r2SCAN+U gives cubic perovskite VSrO₃ a highest magnetic moment on any atom of 0.87 μ_B, a magnetization of 0.21 T, a spin polarization ratio at the Fermi energy (absolute value) of 100 % and an energy change from FM to the most stable non-FM ordering of 9 meV per magnetic atom.
r2SCAN+U gives TiCuLa₂O₆ (space group P2₁/c) a highest magnetic moment on any atom of 0.54 μ_B, a magnetization of 0.00 T and an energy change from FM to the most stable non-FM ordering of -110 meV per magnetic atom.